* SrRuFeO₆ (space group P-31c, #163), (0001) biaxial strain, ε_∥ = -4.5%, ε_⊥ = 0: HSE06 (remark: doubtful: two programs disagree under PBEsol) highest spin magnetic moment among all atomic sites 2.594 μ_B, ΔE vs. the undeformed cell 59.76 meV/atom
* double perovskite Ba₂CdWO₆: PBEsol bulk modulus B 134 GPa
* BaCu₂O₂ (space group I4₁/amd, #141), under biaxial strain of -3% in the (110) plane: rigid-ion Morse (force field) (remark: doubtful: it relaxed to a cell whose proportions differ from the given one's by over 8%) ΔE vs. the undeformed cell 7.766 meV/atom, average in-plane stress (σ_xx + σ_yy)/2 (tensile > 0) -2.617 GPa
* RuFe2ZnC (space group P4/mmm), at 10 GPa: PBEsol V/N 10.8 Å³/atom